First-principles data

Pd2GeS6 in #12; r2SCAN; electron effective mass 0.75 m_e
BeCN2 in #122; mBEEF; electron effective mass 0.92 m_e
Mg2HgZn2Se5 in #160; AK13; electron effective mass 0.27 m_e
Zn3InAlSe6 in #146; LDA; electron effective mass 0.12 m_e
C4H12CuN2O4 in P21/c; mTASK (remark: doubtful: the result may have an error that comes from the set-up or the analysis); electron effective mass 7.26 m_e
LaIn2BiSe4 in #10; r2SCAN (remark: doubtful: the gap is so narrow that the bands may be inverted); electron effective mass 0.16 m_e
Ca2ScBiO6 in Fm-3m; HSE06 (remark: doubtful); electron effective mass 0.40 m_e
reidite (zirconium silicate) in #88; PBEsol (remark: doubtful); electron effective mass 3.45 m_e